formula, case, method, remark, length of the longest Co-O bond within the adsorbed species [Å], length of the longest C-O bond within the adsorbed species [Å]
Co(acac)2 adsorbed on Si-terminated CoSi2(111) precovered with 4.0 CH3 per nm², "1.49 nm² cell, acac: acetylacetonate", rev-vdW-DF2, the surface itself rearranges, 1.92, 1.51